DFT results

Task: estimate the r2SCAN meta-GGA result for an added bromine atom in amorphous Ta2N (in one cell, at the most stable site, with nearby atoms Ta 2.64, Ta 2.66, Ta 2.73, Ta 2.77, Ta 2.90, Ta 3.29, Ta 3.29 Å away) (remark: a most stable site has a host atom moved to another place, and a lower one may have been missed; a learned potential made the glass).
Answer: Br Bader charge -0.79 e, approximate partial molar volume of bromine (per atom) 17.9 Å3 and max. displacement u_max of the host atoms (reached by Ta) 3.77 Å

Task: estimate the r²SCAN on r²SCAN+rVV10 geometries result for a Br atom (bonded to Ti; one of 4 alike) of intact adsorbed TiBr4 on SiO2(101) (α-cristobalite, OSiMe3: 2.4 nm⁻², OH: 2.4 nm⁻²) (coverage 0.61 per nm²) (remark: one of several forms of this termination).
Answer: atoms-in-molecules (AIM) charge on Br in the ground state -0.47 e, Bader charge on Br in the core-hole state, including the charge of the hole 0.12 e, number of electrons gained by the adsorbate on core-hole formation from Bader analysis, which overestimates the charge transfer 0.14 and full span of initial-state Br 3d5/2 XPS shifts within the set of like atoms (highest − lowest) 0.43 eV

Task: estimate the r2SCAN meta-GGA result for diffusion of interstitial bromine in Cu (copper) in Fm-3m, #225 (on the way Br takes a site of Cu and pushes that atom out, at the highest saddle for diffusion in three dimensions, Br next to 12 Cu, host Cu displaced off the lattice sites).
Answer: Bader charge on Br -0.45 e and Br Bader volume 17.0 Å3

Q: What does r2SCAN meta-GGA give for Br bound to the Ti vacancy in TiAl (titanium aluminide) in P4/mmm, #123 (Br next to 4 Ti and 8 Al) (remark: run without spin, though r2SCAN would give the crystal moments)?
A: The Bader charge on Br is -1.02 e and the Br Bader volume is 21.2 Å3.